Computed values

formula  space group  system  method  volume [Å³ per atom]
InSrN  P42/mmc  -  PET-MAD-S 1.6 (machine-learned potential)  21.5
SbCoS3  P4mm  at 7.5 GPa  PET-MAD-S 1.6 (machine-learned potential)  17.6
Mg2Pd  P6222  -  MACE-MPA-0 (machine-learned potential)  19.3
InAlPSb  P3m1  -2% biaxial strain in the (11-20) plane  PET-MAD-S 1.6 (machine-learned potential)  26.6